Compound; Space group; System; Theory; Substitutional energy [eV]
monoclinic sodium silver chloride (Na4AgCl5); #12; Te-on-Cl substitution (TeCl) (site 2 of 3), sublattice concentration 1/15; hybrid DFT (HSE06); 3.75